BEEF-vdW gives the (110) surface of ScFeIrRh in F-43m (8.7 Å film) an electron work function of 4.43 eV.
PBEsol gives the (001) surface of Mg2C3 in Pnnm (5.6 Å film) an electron affinity (EA) of 2.70 eV.
HSE06 predicts that a neutral As-on-Se antisite defect (next to 3 As and 3 Bi) in a sheet of BiAsSe3 (45-atom simulation cell) has an electron work function of 6.05 eV.
HSE06 predicts that a (001) slab of Co3Fe4 (~10 Å thick ({100} of the parent cubic lattice), outermost Fe replaced by Cr) has an electron work function of 4.29 eV.
PBEsol predicts that BiIn4 in C2/m, #12 has a density of states N(E) averaged over approximately E_F ± 0.2 eV of 0.462 states/eV per atom.
PBEsol+U+SOC gives PbMn2Br6 in C2/m a max. atomic spin moment m_s of 4.605 μ_B and a largest single-atom μ_orb (magnitude) of 0.007 μ_B.
HSE12 gives NiRh5(110) in P4/mmm, #123 (5.7 Å thick) an electron work function of 4.84 eV.
HSE06 predicts that beta-zirconium(IV) molybdate has a calculated maximum gap around the Fermi energy of 4.398 eV and a calculated HOMO-LUMO gap of 4.398 eV.
HSE06 predicts that Si on the P site in In4N2PAs in P-42m, #111 (1 of 4 replaced) (remark: doubtful) has a net spin magnetic moment per cell of 0.250 μ_B and a max. atomic spin moment m_s of 0.034 μ_B.
rev-vdW-DF2 gives LaYSbO2 in I4mm a density of states N(E) averaged over approximately E_F ± 0.4 eV of 0.160 states/eV per atom.
r2SCAN gives the (001) surface of Pd8Al in I4/mmm (3.9 Å film) an electron work function of 4.94 eV.
r²SCAN+SOC gives Zn on the In site in InAu2Pd in I-4m2, #119 (1 of 8 replaced) a density of states N(E) averaged over approximately E_F ± 0.4 eV of 0.325 states/eV per atom.
PBEsol gives Sn2RhCa(001) in Cmcm, #63 (11.2 Å thick) an electron work function of 4.07 eV.
HSE06 predicts that Sc2YN3(100) in P2_1/m, #11 (16.9 Å thick) has a ⟨d_NN⟩ of 2.183 Å, a film thickness (nucleus to nucleus) of 15.76 Å and a minimum nearest-neighbour distance of 1.981 Å.
PET-MAD-S 1.6 (machine-learned potential) predicts that Zn2IrMg in I-4m2, #119 has a G_VRH of 58.29 GPa, a Young's modulus (Voigt–Reuss–Hill average) of 151.2 GPa, a C11 of 166.4 GPa, a C12 of 111.2 GPa, a C13 of 97.16 GPa and a C33 of 174.4 GPa.
PBEsol+DMFT predicts that Ni5PdPtCo in P4/mmm, #123 has a maximum long-time d-shell magnetic moment in the paramagnetic phase of 1.643 μ_B and a maximum equal-time d-shell moment of 1.900 μ_B.
HSE06 predicts that a (110) slab of CuAgLa2 (thickness t ≈ 8 Å) has a calculated energy gap of 0.00 eV.
r²SCAN+D3(BJ)+SOC gives Si on the Ge site (site 2 of 5) in Sn2Ge5 in P-1, #2 (1 of 20 replaced) (remark: doubtful: it includes the strain energy of another functional's geometry) a ΔE_sub of 0.09 eV.
r²SCAN+rVV10 gives C on the S site (site 1 of 3) in wurtz-stannite GaCd2AgS4 (1 of 16 replaced) a net spin magnetic moment per cell of 2 μ_B and a max. atomic spin moment m_s of 0.854 μ_B.
HSE12s gives a neutral Si monovacancy in Ti2CoSi2 in P4/mbm, #127 (30-atom simulation cell) a density of states N(E) averaged over approximately E_F ± 0.4 eV of 0.354 states/eV per atom.
PBEsol predicts that Si on the As site (site 3 of 3) in Ni3TiCa2As4 in C222, #21 (1 of 12 replaced) (remark: doubtful: the average over energy may be far from the value at the Fermi level itself, and can even change the other way) has a density of states N(E) averaged over approximately E_F ± 0.4 eV of 0.491 states/eV per atom.
OFR2 gives Zr2WSi2 in P4/mbm a density of states N(E) averaged over approximately E_F ± 0.2 eV of 0.329 states/eV per atom.
HSE12s gives Pt3Ba(10-10) in R-3m, #166 (7.9 Å thick) (remark: doubtful) an electron work function of 3.61 eV.
PBEsol gives BiSc6Se3(010) in P2_1/m, #11 (3.8 Å thick) an electron work function of 3.57 eV.
optB86b-vdW predicts that a (010) slab of IrAsTe (thickness t ≈ 12 Å) has a VBM depth below vacuum of 5.15 eV.
LDA gives a (10-10) slab of Nb6CN2 (thickness: approx. 9 Å, indexing: ordered cell, substitution: W for outermost Nb) a density of states N(E) averaged over approximately E_F ± 0.2 eV of 0.666 states/eV per atom.
r2SCAN predicts that Co9Nb2Ta(0001) in R-3m, #166 (12.3 Å thick) has a density of states N(E) averaged over approximately E_F ± 0.2 eV of 0.487 states/eV per atom, a spin polarization ratio near the Fermi energy of -28.64 % and a max. atomic spin moment m_s of 1.406 μ_B.
HSE06 predicts that Li on the Cu site in cubic potassium trifluorocuprate(II) (1 of 7 replaced) (remark: doubtful: the cells may differ in a second way, such as a distortion that only some of them made, so their differences needn't come from the stated change) has a ΔE_sub of -4.31 eV.
N12 predicts that AlZnAsS(11-20) in R3m, #160 (5.9 Å thick) has an electron affinity (EA) of 4.14 eV.
BEEF-vdW predicts that Se on the O site in Sc4La2Ge3O2 in I4/mmm, #139 (1 of 6 replaced) has a density of states N(E) averaged over approximately E_F ± 0.4 eV of 0.626 states/eV per atom.
HSE06 predicts that As on the Te site (next to 3 Cd and 1 Mg) in Cd3MgS3Te in Cm, #8 (1 of 4 replaced) (remark: doubtful: it includes the strain energy of another functional's geometry) has a ΔE_sub of 1.68 eV.
PBEsol predicts that Ge on the Bi site in Ba2SrNBi in P2/m, #10 (1 of 6 replaced) (remark: doubtful) has a ΔE_sub of 1.72 eV.